Simulation summary

* α-cristobalite SiO2(101) with 4.9 single Si-OH groups per nm², reaction O-TaCl4* + BH3 → O-TaHCl3* + BH2Cl (ligand swap with a co-reactant; following O-H* + TaCl5 → O-TaCl4* + HCl; the grafted Ta is bonded to one O and one OH of the surface), 1.63 nm² cell: transition-state theory on RPBE//r2SCAN+rVV10 (remark: not checked against measurements; the products lie above the transition state; the saddle may be that of another motion) log10 of the rate constant of crossing the barrier in s⁻¹ (from the adsorbed state, 300 °C) 8.8, log10 of the rate constant of crossing the barrier in s⁻¹ (from the adsorbed state, 400 °C) 9.8